Computed values

* KInI₂ [P4/mmm, No. 123]: r2SCAN band gap Eg neglecting spin-orbit coupling (r2SCAN) 1.64 eV
* Mo₂OF₈ [C2/m, No. 12]: r2SCAN+U+rVV10 mean atoms-in-molecules (AIM) basin volume for Mo 9.4 Å3, mean atoms-in-molecules (AIM) basin volume for O 15.9 Å3, mean atoms-in-molecules (AIM) basin volume for F 15.2 Å3